Computed values

crystal & symmetry & system & theory & remark & result \\
\hline
α-MnTe & P63/mmc & (10-10) surface, 7.3 Å film & LDA & not the ground state & density of states within about 0.2 eV of the Fermi energy 0.712 states/eV per atom; spin polarization ratio near the Fermi energy -5.00 %; maximum local spin moment 4.022 μB \\
Cd$_2$SSe & P4/mmm, tetragonal & (110) surface, 11.1 Å film & WC & doubtful & density of states within about 0.2 eV of the Fermi energy 0.099 states/eV per atom \\